paraelectric lead bismuth niobate, (001) surface by band alignment in G0W0 (on r2SCAN's bands) => G₀W₀ ionisation potential (IP) 5.74 eV, G0W0 electron affinity of the most stable surface 3.18 eV
InCuK2Cl6 in #146 by rev-vdW-DF2 => V/N 26.5 Å³/atom
AlSrB3O7 in #67 by r²SCAN => E_f -2.96 eV atom⁻¹
Na2Ca2Eu in P-3m1 by r²SCAN => E_f 0.03 eV atom⁻¹
SrGeCl4 in #13 by vdW-DF-cx => V/N 26.3 Å³/atom
Lu2CI2 in #166 by optB86b-vdW => sliding barrier ΔE_slide 1.02 meV Å⁻²
V5Mg3B12 in #187 by r²SCAN => V/N 9.3 Å³/atom
PrBS3 in #33 by HSE06 (remark: 4f levels left out) => calculated bandgap energy 3.37 eV